* CaPb2TeO6 (No. 15): DFT (r2SCAN) cell volume per atom 14.4 Å3/atom
* Na2CoFeO4 (R-3m): r²SCAN+U cell volume per atom 10.5 Å3/atom
* mercuric bromide (HgBr2) (No. 62): r²SCAN+rVV10 total magnetic moment per atom 0.00 Bohr magnetons per atom
* LiAgMnS2 (No. 43): a study of an altermagnet's splitting in HSE06 (with r²SCAN's k-mesh correction) (remark: from a coarse k-mesh) HSE06 mean altermagnetic band splitting 0.055 eV